Relaxed structures from a DFT study of H2 adsorbed on Al/Ni-terminated NiAl(110) precovered with 7.5 I per nm²

They can include metastable forms and reference structures, such as a clean host or a free molecule. Learned potentials proposed many of the starting structures, and made any amorphous part.

A slab (Al32H2I7Ni32), relaxed in rev-vdW-DF2 with the first 32 atoms held:
73
Lattice="9.9787 0 0 -3.3262 9.408 0 0 0 25" pbc="T T F"
Ni 0 0 6
Al 2.495 0 6
Ni 4.989 0 6
Al 7.484 0 6
Al -0.832 2.352 6
Ni 1.663 2.352 6
Al 4.158 2.352 6
Ni 6.652 2.352 6
Ni -1.663 4.704 6
Al 0.832 4.704 6
Ni 3.326 4.704 6
Al 5.821 4.704 6
Al -2.495 7.056 6
Ni 0 7.056 6
Al 2.495 7.056 6
Ni 4.989 7.056 6
Al 0.832 1.176 8.037
Ni 3.326 1.176 8.037
Al 5.821 1.176 8.037
Ni 8.316 1.176 8.037
Ni 0 3.528 8.037
Al 2.495 3.528 8.037
Ni 4.989 3.528 8.037
Al 7.484 3.528 8.037
Al -0.832 5.88 8.037
Ni 1.663 5.88 8.037
Al 4.158 5.88 8.037
Ni 6.653 5.88 8.037
Ni -1.663 8.232 8.037
Al 0.832 8.232 8.037
Ni 3.326 8.232 8.037
Al 5.821 8.232 8.037
Al 7.497 0.018 10.049
Al -0.821 2.346 10.043
Al 4.182 2.358 9.997
Al 0.807 4.699 9.998
Al 5.811 4.708 10.042
Al 7.472 7.037 10.046
Al 2.484 7.077 10.026
Al -0.818 9.387 10.024
Ni 5 0.036 10.099
Ni 1.677 2.357 10.07
Ni 3.312 4.699 10.068
Ni -0.008 7.021 10.098
Ni 4.978 7.072 10.093
Ni -3.314 9.392 10.093
Ni 6.687 2.389 10.156
Ni 8.281 4.664 10.155
Ni 3.352 1.183 11.924
Ni 1.643 5.874 11.927
Ni 8.339 1.237 11.997
Al 2.493 3.529 12.041
Ni 4.995 3.5 11.955
Ni -0.007 3.554 11.956
Ni 6.635 5.816 11.993
Ni -1.638 8.223 11.959
Ni 3.303 8.239 11.964
Al 0.895 1.159 12.067
Al 5.88 1.166 12.146
Al -0.887 5.889 12.141
Al 4.101 5.893 12.066
Al 0.833 8.232 12.148
Al 5.822 8.232 12.129
Al 7.482 3.528 12.533
I 3.96 2.404 14.17
I 1.012 4.661 14.175
I 9.495 0.798 14.34
I 5.501 6.304 14.33
I -1.018 7.743 14.452
I 2.706 8.755 14.457
I 7.466 3.53 15.276
H 4.301 4.453 17.183
H 3.609 4.656 17.397

A slab (Al32H2I7Ni32), relaxed in rev-vdW-DF2 with the first 32 atoms held:
73
Lattice="9.9787 0 0 -3.3262 9.408 0 0 0 25" pbc="T T F"
Ni 0 0 6
Al 2.495 0 6
Ni 4.989 0 6
Al 7.484 0 6
Al -0.832 2.352 6
Ni 1.663 2.352 6
Al 4.158 2.352 6
Ni 6.652 2.352 6
Ni -1.663 4.704 6
Al 0.832 4.704 6
Ni 3.326 4.704 6
Al 5.821 4.704 6
Al -2.495 7.056 6
Ni 0 7.056 6
Al 2.495 7.056 6
Ni 4.989 7.056 6
Al 0.832 1.176 8.037
Ni 3.326 1.176 8.037
Al 5.821 1.176 8.037
Ni 8.316 1.176 8.037
Ni 0 3.528 8.037
Al 2.495 3.528 8.037
Ni 4.989 3.528 8.037
Al 7.484 3.528 8.037
Al -0.832 5.88 8.037
Ni 1.663 5.88 8.037
Al 4.158 5.88 8.037
Ni 6.653 5.88 8.037
Ni -1.663 8.232 8.037
Al 0.832 8.232 8.037
Ni 3.326 8.232 8.037
Al 5.821 8.232 8.037
Al 7.496 0.019 10.049
Al -0.822 2.346 10.042
Al 4.181 2.358 9.997
Al 0.806 4.699 9.998
Al 5.81 4.709 10.042
Al 7.471 7.037 10.046
Al 2.483 7.078 10.026
Al -0.819 9.388 10.024
Ni 4.999 0.037 10.099
Ni 1.675 2.357 10.07
Ni 3.311 4.699 10.068
Ni -0.009 7.021 10.098
Ni 4.978 7.072 10.093
Ni -3.314 9.393 10.093
Ni 6.686 2.389 10.156
Ni 8.28 4.665 10.155
Ni 3.351 1.184 11.925
Ni 1.642 5.876 11.927
Ni 8.338 1.238 11.997
Al 2.491 3.531 12.041
Ni 4.994 3.501 11.955
Ni -0.009 3.554 11.956
Ni 6.633 5.818 11.993
Ni -1.64 8.224 11.959
Ni 3.302 8.239 11.965
Al 0.894 1.16 12.067
Al 5.878 1.167 12.147
Al -0.889 5.89 12.14
Al 4.1 5.893 12.066
Al 0.832 8.232 12.148
Al 5.821 8.233 12.129
Al 7.48 3.529 12.534
I 3.955 2.409 14.172
I 1.005 4.664 14.172
I 9.495 0.802 14.341
I 5.501 6.309 14.33
I -1.019 7.749 14.452
I 2.705 8.759 14.458
I 7.461 3.533 15.277
H 3.933 4.67 17.152
H 3.243 4.899 17.342

A slab (Al32H2I7Ni32), relaxed in rev-vdW-DF2 with the first 32 atoms held:
73
Lattice="9.9787 0 0 -3.3262 9.408 0 0 0 25" pbc="T T F"
Ni 0 0 6
Al 2.495 0 6
Ni 4.989 0 6
Al 7.484 0 6
Al -0.832 2.352 6
Ni 1.663 2.352 6
Al 4.158 2.352 6
Ni 6.652 2.352 6
Ni -1.663 4.704 6
Al 0.832 4.704 6
Ni 3.326 4.704 6
Al 5.821 4.704 6
Al -2.495 7.056 6
Ni 0 7.056 6
Al 2.495 7.056 6
Ni 4.989 7.056 6
Al 0.832 1.176 8.037
Ni 3.326 1.176 8.037
Al 5.821 1.176 8.037
Ni 8.316 1.176 8.037
Ni 0 3.528 8.037
Al 2.495 3.528 8.037
Ni 4.989 3.528 8.037
Al 7.484 3.528 8.037
Al -0.832 5.88 8.037
Ni 1.663 5.88 8.037
Al 4.158 5.88 8.037
Ni 6.653 5.88 8.037
Ni -1.663 8.232 8.037
Al 0.832 8.232 8.037
Ni 3.326 8.232 8.037
Al 5.821 8.232 8.037
Al 4.153 2.342 10.013
Al -0.822 2.368 9.996
Al 5.802 4.71 9.993
Al 2.493 7.043 10.025
Al -2.481 7.07 10.032
Al -0.82 9.396 10.044
Al 4.17 9.395 10.009
Ni 0.012 0.028 10.101
Ni 1.671 2.361 10.139
Ni 6.658 2.369 10.052
Ni -1.654 4.732 10.119
Al 0.822 4.695 10.08
Ni 5.008 7.046 10.076
Ni 1.677 9.383 10.076
Ni 3.277 4.668 10.151
Ni -0.006 7.012 10.16
Ni 3.349 1.228 11.945
Ni 8.328 1.176 11.897
Ni 4.961 3.519 11.911
Ni 6.666 5.888 11.921
Ni 3.377 8.225 11.942
Ni -0.04 3.495 11.98
Al 7.439 3.547 12.04
Ni 1.67 5.891 12.029
Ni -1.639 8.176 11.978
Al 0.867 1.166 12.133
Al 5.867 1.166 12.051
Al 4.151 5.896 12.073
Al 0.845 8.251 12.108
Al 5.84 8.231 12.152
Al 2.454 3.501 12.415
Al -0.843 5.88 12.431
H 1.4 6.287 13.544
H 2.053 5.67 13.556
I 5.762 4.697 14.104
I 8.689 2.385 14.16
I 4.424 0.665 14.307
I -2.301 9.001 14.361
I 4.013 7.888 14.459
I 2.347 3.545 15.12
I -0.739 5.907 15.148

A slab (Al32H2I7Ni32), relaxed in rev-vdW-DF2 with the first 32 atoms held:
73
Lattice="9.9787 0 0 -3.3262 9.408 0 0 0 25" pbc="T T F"
Ni 0 0 6
Al 2.495 0 6
Ni 4.989 0 6
Al 7.484 0 6
Al -0.832 2.352 6
Ni 1.663 2.352 6
Al 4.158 2.352 6
Ni 6.652 2.352 6
Ni -1.663 4.704 6
Al 0.832 4.704 6
Ni 3.326 4.704 6
Al 5.821 4.704 6
Al -2.495 7.056 6
Ni 0 7.056 6
Al 2.495 7.056 6
Ni 4.989 7.056 6
Al 0.832 1.176 8.037
Ni 3.326 1.176 8.037
Al 5.821 1.176 8.037
Ni 8.316 1.176 8.037
Ni 0 3.528 8.037
Al 2.495 3.528 8.037
Ni 4.989 3.528 8.037
Al 7.484 3.528 8.037
Al -0.832 5.88 8.037
Ni 1.663 5.88 8.037
Al 4.158 5.88 8.037
Ni 6.653 5.88 8.037
Ni -1.663 8.232 8.037
Al 0.832 8.232 8.037
Ni 3.326 8.232 8.037
Al 5.821 8.232 8.037
Al 2.507 0.019 10.046
Al 4.168 2.347 10.042
Al -0.807 2.358 9.998
Al 0.821 4.71 10.043
Al 5.796 4.699 9.997
Al 2.482 7.038 10.048
Al 7.471 7.077 10.024
Al 4.169 9.387 10.025
Ni 0.008 0.036 10.098
Ni 6.667 2.357 10.068
Ni 8.302 4.7 10.07
Ni 4.979 7.02 10.099
Ni -0.013 7.072 10.093
Ni 1.674 9.392 10.093
Ni 1.698 2.391 10.155
Ni 3.291 4.667 10.156
Ni 8.337 1.182 11.926
Ni 6.628 5.874 11.925
Ni 3.345 1.239 11.993
Ni 0.006 3.502 11.957
Al 7.484 3.528 12.041
Ni 4.983 3.555 11.954
Ni 1.64 5.819 11.997
Ni -1.688 8.24 11.96
Ni 3.35 8.225 11.964
Al 0.888 1.167 12.142
Al 5.879 1.163 12.066
Al -0.894 5.896 12.067
Al 4.099 5.89 12.145
Al 0.831 8.232 12.129
Al 5.82 8.232 12.148
Al 2.495 3.528 12.532
I 8.958 2.399 14.174
I 6.011 4.656 14.17
I 4.484 0.763 14.331
I 0.487 6.269 14.34
I 3.952 7.719 14.457
I -2.303 8.732 14.452
I 2.502 3.525 15.275
H 5.475 2.727 17.208
H 6.144 2.554 17.505

A slab (Al32H2I7Ni32), relaxed in rev-vdW-DF2 with the first 32 atoms held:
73
Lattice="9.9787 0 0 -3.3262 9.408 0 0 0 25" pbc="T T F"
Ni 0 0 6
Al 2.495 0 6
Ni 4.989 0 6
Al 7.484 0 6
Al -0.832 2.352 6
Ni 1.663 2.352 6
Al 4.158 2.352 6
Ni 6.652 2.352 6
Ni -1.663 4.704 6
Al 0.832 4.704 6
Ni 3.326 4.704 6
Al 5.821 4.704 6
Al -2.495 7.056 6
Ni 0 7.056 6
Al 2.495 7.056 6
Ni 4.989 7.056 6
Al 0.832 1.176 8.037
Ni 3.326 1.176 8.037
Al 5.821 1.176 8.037
Ni 8.316 1.176 8.037
Ni 0 3.528 8.037
Al 2.495 3.528 8.037
Ni 4.989 3.528 8.037
Al 7.484 3.528 8.037
Al -0.832 5.88 8.037
Ni 1.663 5.88 8.037
Al 4.158 5.88 8.037
Ni 6.653 5.88 8.037
Ni -1.663 8.232 8.037
Al 0.832 8.232 8.037
Ni 3.326 8.232 8.037
Al 5.821 8.232 8.037
Al 4.159 2.341 10.024
Al -0.817 2.35 10.025
Al 0.832 4.699 10.024
Al 5.831 4.706 10.023
Al -2.489 7.067 10.038
Al 2.499 7.057 10.024
Al -0.84 9.399 10.037
Al 4.164 9.395 10.025
Ni 1.665 2.325 10.104
Ni 6.673 2.336 10.092
Ni -1.645 4.704 10.1
Ni 3.32 4.708 10.081
Ni -0.013 7.065 10.098
Ni 5.016 7.064 10.104
Ni 1.669 9.392 10.1
Ni 9.958 0.014 10.171
Ni 5.002 3.52 11.908
Ni 1.664 5.88 11.92
Ni 3.319 1.155 11.953
Ni 8.293 1.193 11.991
Ni 0.014 3.517 11.951
Ni 6.669 5.892 11.953
Ni -1.659 8.23 11.988
Ni 3.341 8.222 11.951
Al 5.818 1.176 12.1
Al 2.485 3.52 12.109
Al 7.484 3.53 12.098
Al 4.162 5.893 12.108
Al 0.867 1.165 12.224
Al -0.825 5.873 12.157
Al 0.84 8.229 12.157
Al 5.843 8.2 12.224
H 7.833 1.515 13.489
H 8.561 1.01 13.552
I 3.958 4.263 14.305
I 4.418 0.826 14.4
I 7.353 4.956 14.401
I 0.9 6.419 14.358
I 0.493 2.822 14.464
I 4.149 8.012 14.464
I -2.148 8.567 14.5

A slab (Al32I7Ni32), relaxed in rev-vdW-DF2 with the first 32 atoms held:
71
Lattice="9.9787 0 0 -3.3262 9.408 0 0 0 25" pbc="T T F"
Ni 0 0 6
Al 2.495 0 6
Ni 4.989 0 6
Al 7.484 0 6
Al -0.832 2.352 6
Ni 1.663 2.352 6
Al 4.158 2.352 6
Ni 6.652 2.352 6
Ni -1.663 4.704 6
Al 0.832 4.704 6
Ni 3.326 4.704 6
Al 5.821 4.704 6
Al -2.495 7.056 6
Ni 0 7.056 6
Al 2.495 7.056 6
Ni 4.989 7.056 6
Al 0.832 1.176 8.037
Ni 3.326 1.176 8.037
Al 5.821 1.176 8.037
Ni 8.316 1.176 8.037
Ni 0 3.528 8.037
Al 2.495 3.528 8.037
Ni 4.989 3.528 8.037
Al 7.484 3.528 8.037
Al -0.832 5.88 8.037
Ni 1.663 5.88 8.037
Al 4.158 5.88 8.037
Ni 6.653 5.88 8.037
Ni -1.663 8.232 8.037
Al 0.832 8.232 8.037
Ni 3.326 8.232 8.037
Al 5.821 8.232 8.037
Al 7.497 0.018 10.049
Al -0.821 2.346 10.043
Al 4.182 2.358 9.997
Al 0.807 4.699 9.998
Al 5.811 4.708 10.042
Al 7.472 7.037 10.046
Al 2.484 7.077 10.026
Al -0.818 9.387 10.024
Ni 5 0.036 10.099
Ni 1.677 2.357 10.07
Ni 3.312 4.699 10.068
Ni -0.008 7.021 10.098
Ni 4.978 7.072 10.093
Ni -3.314 9.392 10.093
Ni 6.687 2.389 10.156
Ni 8.281 4.664 10.155
Ni 3.352 1.183 11.924
Ni 1.643 5.874 11.927
Ni 8.339 1.237 11.997
Al 2.493 3.529 12.041
Ni 4.995 3.5 11.955
Ni -0.007 3.554 11.956
Ni 6.635 5.816 11.993
Ni -1.638 8.223 11.959
Ni 3.303 8.239 11.964
Al 0.895 1.159 12.067
Al 5.88 1.166 12.146
Al -0.887 5.889 12.141
Al 4.101 5.893 12.066
Al 0.833 8.232 12.148
Al 5.822 8.232 12.129
Al 7.482 3.528 12.533
I 3.96 2.404 14.17
I 1.012 4.661 14.175
I 9.495 0.798 14.34
I 5.501 6.304 14.33
I -1.018 7.743 14.452
I 2.706 8.755 14.457
I 7.466 3.53 15.276
